DFT results

Sc₂CaO₄ [Pnma, #62], element: O by GIPAW in r2SCAN-L, on the structure from r2SCAN -> mean shift of ¹⁷O 381 ppm, largest span of ¹⁷O's shielding 245 ppm